r2SCAN+rVV10 run on unsupported w-AlN(11-20) film (P6_3mc, 10 cation layers), with 1 H2O taken up on each face per 27 Å² cell (remark: the same calculation in HSE06 missed its lab check; sensitive to the arrangement of H; the k-mesh can miss a band edge) finished: ionisation potential from the bulk valence band maximum averaged over the two faces = 6.37 eV
r2SCAN+rVV10 run on Al2O3 in non-crystalline form, one Kr atom, at one cell's bottleneck, centred 1.73 Å from the nearest atom of the undisturbed glass, closest contact Kr to O 2.57 Å (remark: not checked against measurements; a learned potential made the glass; bonds of the glass change; the gas only turns or shifts at the saddle; one of the path's saddles is unconfirmed, so the barrier may be too low; a lower path may be missing) finished: overall permeation barrier along the optimal minimum-energy path (MEP) through the glass, referenced to the isolated gas species = 7.01 eV, migration barrier from the lowest-energy site to the highest saddle point on the most favorable path through the glass = 4.66 eV, ΔZPE (permeation barrier) = 0.02 eV
r2SCAN+rVV10 run on ZrO2 in the polar orthorhombic Pca2_1 structure with Al replacing 6.25% and Si replacing 3.12% of the cations, charge-balanced by vacancies on 1.56% of the O sites, stress-free, one quasi-random Zr29Al2SiO63 cell, single domain, axis 1 the long one and 3 along the polarization as counted from fluorite (remark: not checked against measurements; the polar phase is strongly distorted) finished: second-order elastic constant C44 = 71 GPa, second-order elastic constant C55 = 41 GPa, second-order elastic constant C66 = 73 GPa
detailed balance with unit sticking on RPBE//rev-vdW-DF2 run on CH3NH2(ads) on β-Mo2N(001) (Mo/N-term.) (remark: the same calculation in rev-vdW-DF2 missed its lab check on binding energies) finished: lg(k_des/s⁻¹) at T = 200 °C = 9.8, lg(k_des/s⁻¹) at T = 300 °C = 11.0, lg(k_des/s⁻¹) at T = 400 °C = 11.8
r2SCAN run on O impurity in the Σ5 (001) twist GB of fcc Rh, one solute atom per 0.72 nm² (remark: not checked against measurements) finished: solute energy at the most stable free-surface site on either side of the fracture, relative to interstitial solution in bulk Rh (negative = segregates) = -3.24 eV
r2SCAN ΔSCF run on elemental silicon-I, copper interstitial next to substitutional boron (Cu_i–B_Si), charge 0, atom: B with 4 Si at 2.06 to 2.16 Å and 1 Cu at 2.10 Å, part of the defect (remark: such values missed their lab check, which had only other elements; one k-point can split like atoms by about 0.3 eV) finished: B 1s core-level shift with respect to B_Si in the -1 charge state = 0.85 eV, initial-state contribution to the B 1s core-level shift relative to substitutional B on the Si site in charge state -1 = 0.90 eV, final-state component of the B 1s CLS (vs. B_Si with q = -1) = -0.05 eV
r2SCAN + T-matrix and Boltzmann transport run on B3 aluminium antimonide, germanium dopant on an aluminum site (Ge_Al), charge +1, no free-carrier scattering, 1e20 defects/cm³, 300 K, relaxation-time approximation (remark: this method missed its lab check on dopants that give free carriers; the defect's scattering is probably a little low) finished: upper cutoff frequency for 50% of the cumulative phonon thermal conductivity = 1.5 THz, phonon mean-free-path threshold below which 50% of heat conduction occurs = 230 nm
HSE06 run on interstitial oxygen in low-density amorphous InGaZnO4 (5.53 g/cm³), at a site where it rests at charge 0 as a peroxide ion, with O bonded to Zn at 2.00 Å, Ga at 2.05 Å, In at 2.38 Å, and O bonded to Zn at 1.97 Å, Zn at 2.11 Å (remark: a learned potential made the glass; not checked against measurements, and a related check on crystals missed; the RPA puts such levels lower in energy; one site in one model; includes a lasting rearrangement of the glass) finished: charge-state transition level (0/2−) under the CBM = 1.08 eV
ωB97M-V/SMD//B3LYP-D4 run on aqueous Si-N scission with HF2⁻ as the etching species (Si(CH2SiH3)(OH)2-NHSiH3 cluster for SiCN), 3 further explicit waters, etchant at 1 mol/L, associative path (remark: this method missed its lab check) finished: E_elec(RC) rel. to isolated reactants = -49.7 kJ/mol, electronic energy of the first saddle point (Si–F bond formation) measured from the separated reactants = -9.9 kJ/mol, relative electronic energy of the adduct intermediate (separated reactants set to zero) = -71.9 kJ/mol, ΔE(TS2, Si–N cleavage) relative to separated reactants = -72.5 kJ/mol, ΔE_elec of the product complex vs. separated reactants = -99.4 kJ/mol
HSE06 on r2SCAN geometries run on amorphous indium gallium zinc oxide with an atomic ratio of In:Ga:Zn = 2:2:1, In atom (bonded to 5 O; 3.08 Å from the defect) at interstitial H (charge -1; as a hydroxyl; nearest metals Ga at 2.7 Å, Zn at 2.7 Å, In at 2.9 Å, In at 2.9 Å and In at 3.1 Å) (remark: such values missed their lab check, which had only other elements; a learned potential made the glass; metals trap two of the electrons, and in HSE06 such forms are almost never as stable as charge +1) finished: C_Q (e²qQ/h) of ¹¹⁵In = 155 MHz
HSE06 on r2SCAN geometries run on gallium mononitride (space group P63mc, #186), Mg interstitial at a perfect basal screw dislocation, Burgers vector 1/3⟨11-20⟩, line along ⟨11-20⟩, core structure: shuffle set, in the middle of a six-membered ring, one defect per 12.7 Å of line (remark: not checked against measurements) finished: stable q (core site, EF − EV = Eg/2) = 0.00 e, ground-state charge of the defect in bulk material away from the dislocation, EF at the middle of the band gap = 2 e, charge transition level ε(+2/+1) at the dislocation core, relative to the bulk VBM = 1.44 eV, charge transition level ε(+1/0) at the dislocation core, relative to the bulk VBM = 1.59 eV
r2SCAN+rVV10 run on amorphous HfO2 with 6.7 OH per nm², Cl atom (bonded to 3 F, and to O of the surface) of intact adsorbed ClF3, coverage 0.84 per nm² (remark: one small patch, and a learned potential made the glass; at best metastable, as a reacted form is lower) finished: distance from Cl to its nearest bonded F neighbour = 1.75 angstrom, length of the longest chlorine–fluorine bond = 1.85 angstrom, Cl–O(surf) bond length = 1.95 angstrom, height along the surface normal, measured from the adsorbate-free slab's topmost heavy atom = -0.7 angstrom
r2SCAN+rVV10 with HSE06 band edges run on 3R-MoS2 (space group R3m), H on S's site, on the 3a site with 3 Mo neighbours at a mean 2.40 Å, with the pure elements as reservoirs (remark: not checked against measurements) finished: formation energy with the Fermi level at midgap = 2.71 eV, q minimizing the formation energy E_f(q) at EF = Eg/2 above the VBM = 0.00 e
r2SCAN run on an extra Li atom in amorphous WN, relaxed from the largest voids, mean over sites (remark: a learned potential made the glass) finished: QTAIM charge of Li at the equilibrium position = 0.88 e, volume assigned to lithium at rest by Bader partitioning of the charge density = 2.9 Å³, μ(Li) at the equilibrium site = 0.0 Bohr magnetons, relaxed NN distance around Li = 1.97 angstrom
ωB97M-V//ωB97X-D3(BJ) run on the gas-phase dissociation VO(OMe)2 → VO(OMe) + OCH3 (remark: not checked against measurements; unsure, as CCSD(T) disagrees) finished: BDE at 0 K = 4.09 eV
r2SCAN with semicore states run on amorphous indium gallium zinc oxide with an atomic ratio of In:Ga:Zn = 1:1:2, O atom (bonded to 3 In and 1 Zn at 1.88 to 2.48 Å), defect-free, quenched sample 2 (remark: such values missed their lab check; a learned potential made the glass) finished: ¹⁷O C_Q = 3.89 MHz
DD-RSH-CAM run on m-zirconium(IV) oxide, phosphorus dopant on an oxygen site (P_O), on the 4e site with 3 Zr + 1 O neighbours at a mean 2.21 Å (remark: this method missed its lab check) finished: charge-state transition level (3+/+) referenced to the VBM = 3.75 eV, charge-state transition level (3+/+) under the CBM = 2.54 eV, charge-state transition level (+/−) referenced to the VBM = 4.23 eV, charge-state transition level (+/−) under the CBM = 2.06 eV
ωB97M-V//ωB97X-D3(BJ) run on the gas-phase ion-pair formation e⁻ + CoCl2(NHMe2) → CoCl(NHMe2)⁺ + Cl⁻ + e⁻ (remark: not checked against measurements) finished: thermochemical threshold at 0 K = 7.29 eV
r2SCAN on r2SCAN+rVV10 geometries run on silicon-rich hydrogenated amorphous silicon nitride (SiN:H) with 13% H (modelled as Si52N56H16), reaction Si-N + NH3 → Si-NH2 + H-N of one molecule with one Si-N bond, at one 1.71 Å bond picked as typical, with the attacked Si bonded to 1 H and 3 N, and the leaving N to 3 Si at angles of 115° and 118° to the bond (remark: the same calculation in r2SCAN+rVV10 missed its lab check on reaction energies; the glass is a bond-switching model; other bonds change too; the attacked bond doesn't fully break; includes a lasting rearrangement of the glass) finished: overall reaction energy from the free gas molecule and guest-free glass to the product (negative if downhill) = 1.85 eV
HISS run on V_O in a-In-Ga-Zn-O (In:Ga:Zn = 1:4:1) (remark: a learned potential made the glass; not checked against measurements) finished: σ(Em,min) over sites, single vacancy hop, q = +2 = 0.40 eV
ωB97X-D3(BJ) run on reactant complex of the gas-phase abstraction Ir(MeCp)(chd) + NH2 → Ir(cyclo[C(CH2)CHCHCHCH])(chd) + NH3, doublet; chd: 1,3-cyclohexadiene finished: molar entropy at 298 K and 1 bar referenced to the isolated reactants = -115.7 J/(mol K), Hirshfeld charge of the first reactant fragment = 0.02 e, net spin population on the first reactant fragment = 0.01
RPBE + harmonic transition-state theory on rescaled rev-vdW-DF2 geometries and vibrations run on outward diffusion of O at the Co/Si-terminated CoSi(100) surface, 1.3 O atoms/nm², from its most stable site 2.15 to 4.3 Å deep to that up to 2.15 Å deep (remark: not checked against measurements; a lower route may have been missed) finished: log₁₀ k (T = 200 °C, k in s⁻¹) = 5.3, log₁₀ k (T = 300 °C, k in s⁻¹) = 6.7, log₁₀ k (T = 400 °C, k in s⁻¹) = 7.7
PBEsol ΔSCF on r2SCAN+rVV10 geometries run on Ru(0001), with a quarter layer of O in hcp hollows (2×2), O atom (in CO; bonded to C) of reacted Cr(CO)6 (split into C5CrO5 (on Ru) and CO (on Ru)), coverage 0.99 per nm² (remark: not checked against measurements; other products may be lower) finished: ΔBE(O 1s) vs. O bonded to C in Cr(CO)6(g) (adsorbate-free surface work function Φ added) = -2.80 eV
LAK on r2SCAN geometries run on amorphous In-Zn oxide (In:Zn = 1:5), Zn atom (neighbours O at 1.90, 1.90 and 1.92 Å; nearest metal Zn at 2.91 Å; 2.17 Å from the defect) at an O vacancy (charge +2; the missing O was bonded to 2 In and 2 Zn; nearest metals In at 1.8 Å, Zn at 2.2 Å, Zn at 2.5 Å, In at 2.9 Å and Zn at 3.2 Å) (remark: such values missed their lab check; a learned potential made the glass) finished: C_Q(⁶⁷Zn) = 54.2 MHz, quadrupolar asymmetry parameter ηQ = 0.25
binary-encounter-Bethe (BEB) theory on Hartree-Fock orbitals with an ωB97M-V threshold run on gaseous ScS, name: scandium monosulfide (remark: not checked against measurements; Hartree-Fock's electronic state may differ from DFT's) finished: total electron ionization (EI) cross-section maximum = 9.93 Å², electron energy at the ionization cross section maximum = 48 eV
HSE06 run on disilicon dinitride oxide (space group Cmc21, #36), phosphorus dopant on a silicon site (P_Si), charge -2, spin 1/2, about C1 symmetry, nucleus: Si with 3 N at 1.63 to 1.78 Å and 1 O at 1.66 Å, 3.94 Å from the atom with the most spin (remark: this charge is never the stable one) finished: Voronoi spin population of the atom = 0.010 electrons, local s-channel spin population (PAW-sphere projection) = 0.001 electrons, p-projected spin magnetization within the atom's PAW sphere = 0.003 electrons, d-orbital spin population in the atom's PAW sphere = 0.003 electrons
r2SCAN+rVV10 run on bare Mo(110), reaction SiH3(NiPr2) → SiH3* + NiPr2* (dissociative adsorption), 1.12 nm² cell finished: ZPE correction to the activation barrier, relative to the adsorbed state = -0.06 eV, ΔE_ZPE of the TS with respect to the separated reactants = -0.11 eV, change in the pre-reaction adsorption energy on including ZPE = -0.05 eV, ZPE(product) − ZPE(separated reactants) = -0.14 eV
ωB97X-D3(BJ) run on the transition state of the gas-phase ligand exchange Al(C2H5)3 + Si2H6 → AlH(C2H5)2 + CH3CH2SiH2SiH3, singlet path finished: interatomic distance R(Al-C) of the cleaving bond = 2.10 angstrom, Al–C Mayer BO (bond being broken) = 0.59, interatomic distance R(Si-H) of the cleaving bond = 1.68 angstrom, Si–H Mayer BO (bond being broken) = 0.45, incipient Al–H bond distance = 1.67 angstrom, Mayer bond order (MBO) of the Al–H bond being formed = 0.46
DD-RSH-CAM run on rock-salt magnesium monoxide, nitrogen interstitial (N_i) (remark: a lower state may be missing; this method missed its lab check on levels) finished: emission linewidth at 300 K for electron capture by the +1 charge state = 1.14 eV
B2GP-PLYP-D3(BJ)//ωB97X-D3(BJ) run on gaseous W(CO)(N2), name: carbonyl(dinitrogen)tungsten (remark: the singlet is spin-contaminated, so the true gap may differ much; a ground state's spin is unsure) finished: ΔE(quintet → singlet) excluding zero-point energy = 0.04 eV
RPBE ΔSCF on r2SCAN+rVV10 geometries run on TiN(111), with a full layer of O in the places of the next N, and H on one O in three, surface O atom (bonded to 3 Ti, and to Mo of the adsorbate; 0.1 Å above the adsorbate-free surface's top heavy atom) beside reacted Mo(NMe2)4 (turned into C8H27MoN4 (with H3 from the slab, on O)), coverage 1.08 per nm² (remark: its lab check passed, but had no case like this; an idealized termination; other products may be lower) finished: EB(O 1s) (EF = 0, calibrated to one experimental line) = 530.58 eV
r2SCAN with semicore states run on amorphous indium gallium zinc oxide with an atomic ratio of In:Ga:Zn = 3:1:1, In atom (bonded to 6 O at 2.07 to 2.36 Å), defect-free, quenched sample 2 (remark: such values missed their lab check, which had only other elements; a learned potential made the glass) finished: C_Q (e²qQ/h) of ¹¹⁵In = 219 MHz